## ordered ZnTe0.75Se0.25 in P-43m, no. 215
PBEsol results
remark: without LO-TO splitting
highest zone-center phonon: 190 cm-1

## Nowotny–Juza LiZnN, +0.8% biaxial strain in the (110) plane
PBEsol results
energy relative to the unstrained cell: 0.910 meV/atom
mean in-plane stress, positive in tension: 2.130 GPa

## BaPbZr2O6 in Pmm2, no. 25
r2SCAN results
lattice constant a: 4.189 Å
lattice constant b: 8.370 Å
lattice constant c: 4.222 Å
density: 6.989 g/cm³
mean distance to the nearest neighbour: 2.191 Å
shortest distance from Ba to its first shell of neighbours: 2.886 Å

## ordered Hf0.5Ti0.5NbO4 in Pm, no. 6, +2.4% uniaxial strain along [100]
PBEsol results
density of states within about 0.4 eV of the Fermi level: 0.449 states/eV per atom
energy relative to the unstrained cell: 2.634 meV/atom
uniaxial stress, positive in tension: 3.308 GPa

## ZrPdS4 in P2/m, no. 10, -1.2% biaxial strain in the (100) plane
rVV10 results
longest distance from Pd to its first shell of neighbours: 2.489 Å
strain normal to the (100) plane: 1.127 %

## InGa3Al2P2As4 in P1, no. 1, +2% uniaxial strain along [100]
HSE06@PBE results
calculated smallest direct gap: 1.717 eV

## ordered Ge0.5Si0.5O2 in Pmn21, no. 31, +3% shear strain between [001] and [100]
r2SCAN results
calculated band gap: 3.88 eV

## TiGeO4 in Pmmm, no. 47, +2% uniaxial strain along [100], other dimensions held
PBE results
calculated band gap: 1.13 eV

## ordered In0.5Al0.25Ga0.25P0.75As0.25 in Pmm2, no. 25, at 2 GPa
r2SCAN results
lowest optical phonon at the zone centre (negative if imaginary): 66.92 cm⁻¹
mean electronic relative permittivity: 9.204
long-wavelength refractive index (mean over directions): 3.034

## ordered HfTa0.5Nb0.5C2 in C2/m, no. 12
PBE results
density of states within about 0.2 eV of the Fermi level: 0.301 states/eV per atom

## CaF2-type NiSi2, -1.2% uniaxial strain along [001]
RPBE results
density of states within about 0.2 eV of the Fermi level: 0.306 states/eV per atom
mean Fermi velocity: 6.836 10⁵ m/s
energy relative to the unstrained cell: 0.470 meV/atom
uniaxial stress, positive in tension: -0.835 GPa

## Ag2BiSb in P-6m2, no. 187
SevenNet-0 (machine-learned potential) results
elastic constant C11: 53.42 GPa
elastic constant C12: 89.05 GPa
elastic constant C13: 60.68 GPa
elastic constant C33: 115.0 GPa
elastic constant C44: 9.15 GPa

## TiS2, 2D sheet, on the lattice of TiSe2
HSE06 results
ionization potential: 6.64 eV

## ordered W0.5Mo0.5 in R-3m, no. 166, at 3 GPa
PBE results
volume: 16.1 Å³/atom

## ordered Si0.25Ge0.75O2 in Immm, no. 71, -1% biaxial strain in the (001) plane
PBE results
calculated band gap: 2.17 eV

## B20 CoSi in P213, +1% uniaxial strain along [001]
MACE-MPA-0 (machine-learned potential) results
energy relative to the unstrained cell: 1.048 meV/atom
uniaxial stress, positive in tension: 3.083 GPa

## ScInTiSiO7 in P1, no. 1
LDA results
hole mass (harmonic mean over directions): 1.628 m_e

## CoCrS2Br2, sheet
revPBE results
remark: doubtful
density of states within about 0.2 eV of the Fermi level: 0.195 states/eV per atom
spin polarisation near the Fermi level: 46.53 %

## MnCo2Pd5 in Pm, no. 6
PBEsol results
density of states within about 0.2 eV of the Fermi level: 0.992 states/eV per atom
spin polarisation near the Fermi level: -56.01 %
largest spin moment on one atom: 3.628 μB

## Hg2ZnTe3 in Imm2, no. 44, +0.75% biaxial strain in the (010) plane
PET-OMAD-S+D3(BJ) (machine-learned potential) results
energy relative to the unstrained cell: 0.779 meV/atom
mean in-plane stress, positive in tension: 0.533 GPa

## 4H-SnS2 in P63mc, no. 186
PBE+D3(BJ) results
volume: 22.6 Å³/atom

## Ga5AlAs6 in Cm, -0.75% biaxial strain in the (001) plane
GFN1-xTB (tight binding) results
energy relative to the unstrained cell: 0.768 meV/atom
mean in-plane stress, positive in tension: -0.800 GPa

## TaCu in R-3m, no. 166
PBEsol results
density of states within about 0.2 eV of the Fermi level: 0.756 states/eV per atom
mean Fermi velocity: 5.237 10⁵ m/s

## Zr2TiPtSi4 in Pm
r2SCAN results
shortest distance from Si to its first shell of neighbours: 2.433 Å
longest distance from Si to its first shell of neighbours: 2.951 Å

## CsW3O9 in P6/mmm, no. 191, +0.5% uniaxial strain along [0001]
PBEsol results
density of states within about 0.4 eV of the Fermi level: 0.121 states/eV per atom
energy relative to the unstrained cell: 0.517 meV/atom
uniaxial stress, positive in tension: 2.743 GPa

## RuCoAgAl in F-43m, no. 216
PBE results
density: 8.672 g/cm³
mean distance to the nearest neighbour: 2.637 Å
lattice constant a: 6.090 Å
mean distance from the Co site to its 8 nearest neighbours: 2.637 Å

## Sn2Ge3Te5 in Cm, +1.6% biaxial strain in the (001) plane
PBE results
energy relative to the unstrained cell: 0.431 meV/atom
mean in-plane stress, positive in tension: 0.299 GPa

## LiInOTe in Pmm2, no. 25, -0.75% biaxial strain in the (001) plane
PBEsol results
calculated band gap: 0.00 eV

## NaH2As3O9 in P-1, no. 2, +1% biaxial strain in the (001) plane, other dimensions held
r2SCAN+rVV10 results
electron effective mass: 0.52 m_e

## Pt4Ni2Ge3 in Amm2, no. 38, +1% uniaxial strain along [001], other dimensions held
PBEsol results
energy relative to the unstrained cell: 1.130 meV/atom
uniaxial stress, positive in tension: 2.598 GPa

## NbP in P63/mmc, no. 194, started as wurtzite
MACE-MPA-0 (machine-learned potential) results
volume: 19.5 Å³/atom

## ordered Cs0.5Rb0.5Fe2As2 in Cmmm, no. 65, -1.2% biaxial strain in the (100) plane
LDA results
magnetic moment: 0.33 μB/atom